DFT results

ωB97M-V//r2SCAN+rVV10 predicts that the reaction Zr* + F* + Sn(acac)2(g) → Zr(acac)* + SnF(acac)(g) at a top Zr atom (originally bonded to 6 F; already out on the surface, 6.4 Å from its lattice site) on fluorinated ($\bar{1}$11) facet of m-ZrO$_2$ carrying 18.0 F per square nanometre (rebuilt surface structure, A$_{cell}$ = 1.33 nm²) (remark: not checked against measurements; includes a rearrangement of the surface; the surface has many rebuilt forms, and lower ones may exist; the surface is metastable, as it has a lower form) has a ΔE of ligand uptake of -1.18 eV.